When SnP₂S₆ (R3) (at a temperature of 600 K) is calculated with r²SCAN+rVV10, the lattice component of thermal conductivity (κ_l) is 2.6 W m⁻¹ K⁻¹, the k_L (no isotope scattering) is 2.6 W m⁻¹ K⁻¹, the κ_ph with boundary scattering for 100 nm grains is 1.8 W m⁻¹ K⁻¹, the thermal diffusivity α (lattice only) is 1.5 mm²/s, the constant-volume heat capacity is 1.75 MJ/(m³ K) and the heat-capacity-weighted anharmonic phonon linewidth as a percentage of frequency is 2.9.
We ran r²SCAN + spin-orbit coupling on Na2MgPb (P63/mmc) (remark: The undoped crystal's own electrons and holes change the coefficient by 10 μV/K or more up to 10²⁰ per cm³ at 300 K, up to 10²⁰ at 600 K and up to 10²⁰ at 900 K, and the second set's often at heavier doping and lower temperature too. Those values, of which some even have their sign reversed, hang on the overlap, and on giving electrons and holes the same relaxation time. r2SCAN can close a real gap. HSE06 gives these bands no gap) and found that its intrinsic conductivity normalised by the relaxation time τ at 300 K is 19 ×10¹⁸ per Ω m s, its intrinsic conductivity normalised by the relaxation time τ at 600 K is 19 ×10¹⁸ per Ω m s and its intrinsic conductivity normalised by the relaxation time τ at 900 K is 22 ×10¹⁸ per Ω m s.
When DyPt₃B (P4mm) is calculated with r2SCAN, the one-dimensional r.m.s. amplitude of vibration of dysprosium atoms at 298 K is 0.088 Å, the one-dimensional r.m.s. amplitude of vibration of platinum atoms at 298 K is 0.072 Å and the one-dimensional r.m.s. amplitude of vibration of boron atoms at 298 K is 0.085 Å.
When electron carriers in BiInTe₃ (P2₁/m) is calculated with r²SCAN + spin-orbit coupling (remark: The undoped crystal's own electrons and holes change the coefficient by 10 μV/K or more up to 10¹⁸ per cm³ at 300 K, up to 10¹⁹ at 600 K and up to 10²⁰ at 900 K, and the second set's often at heavier doping and lower temperature too. Those values hang on the gap, and on giving electrons and holes the same relaxation time. r2SCAN usually makes a gap too narrow. HSE06 gives these bands a gap of 0.24 eV), the thermoelectric power (TEP) at 900 K with doping of 1e+18 per cubic centimetre is -54 μV/K, the thermoelectric power (TEP) at 900 K with doping of 1e+19 per cubic centimetre is -66 μV/K and the thermoelectric power (TEP) at 900 K with doping of 1e+20 per cubic centimetre is -110 μV/K.
We ran r2SCAN on Pb₃Ga₁₀GeO₂₀ (C2/m) and found that its highest polar LO phonon frequency is 802 cm^-1.
When Ca3TaN3 (Cmcm) is calculated with r2SCAN, the root-mean-square displacement of nitrogen atoms along a at 298 K is 0.082 Å, the rms displacement of N along the b axis at 298 K is 0.091 Å and the 298 K rms displacement ⟨u_c²⟩^(1/2) of nitrogen atoms is 0.099 Å.
When AgInTeSe (Cc) is calculated with r2SCAN, the one-dimensional root-mean-square displacement of selenium at 0 K is 4.7 pm, the one-dimensional root-mean-square displacement of selenium at 300 K is 14.1 pm, the one-dimensional root-mean-square displacement of silver at 0 K is 5.7 pm, the one-dimensional root-mean-square displacement of silver at 300 K is 19.9 pm, the one-dimensional root-mean-square displacement of indium at 0 K is 4.5 pm and the one-dimensional root-mean-square displacement of indium at 300 K is 13.7 pm.
We ran r2SCAN on AgV₂O₆ (P-1) (at a temperature of 300 K) and found that its κ_L along a is 7.2 W m⁻¹ K⁻¹, its lattice thermal conductivity along the b axis is 5.5 W m⁻¹ K⁻¹ and its lattice thermal conductivity along the c axis is 5.1 W m⁻¹ K⁻¹.
We ran r²SCAN + spin-orbit coupling on holes in the valence band of indium gallium zinc oxide (Cmcm) and found that its thermoelectric power (TEP) at 600 K with doping of 1e+18 per cubic centimetre is 776 μV/K, its thermoelectric power (TEP) at 600 K with doping of 1e+19 per cubic centimetre is 578 μV/K, its thermoelectric power (TEP) at 600 K with doping of 1e+20 per cubic centimetre is 380 μV/K and its thermoelectric power (TEP) at 600 K with doping of 1e+21 per cubic centimetre is 190 μV/K.
We ran HSE06 + spin-orbit coupling on electrons in InGa7O12 (P-1) and found that its thermoelectric power (TEP) at 900 K with doping of 1e+18 per cubic centimetre is -467 μV/K, its thermoelectric power (TEP) at 900 K with doping of 1e+19 per cubic centimetre is -273 μV/K and its thermoelectric power (TEP) at 900 K with doping of 1e+20 per cubic centimetre is -107 μV/K.
We ran r²SCAN+U and HSE06 on Ca₂Mn₃O₈ (C2/m) and found that its frequency of the strongest IR mode is 407 cm^-1, its integrated intensity of the strongest infrared absorption band is 2193 km/mol, its total IR intensity is 11818 km/mol and its highest polar LO phonon frequency is 740 cm^-1.
When Bi₂MgF₁₂ (P-1) is calculated with r²SCAN+rVV10, the average vibrational frequency of the bismuth atoms is 152 cm^-1, the average vibrational frequency of the magnesium atoms is 328 cm^-1 and the average vibrational frequency of the fluorine atoms is 300 cm^-1.